Calculated properties

Task: estimate the PBEsol result for tetragonal EuO6SrTi2 (No. 121) ((001) plane strained biaxially by -1.5%).
Answer: average volume per atom 11 Å³ per atom

Q: What does r2SCAN give for WTlF6 (R-3)?
A: The average volume per atom is 26 Å³ per atom.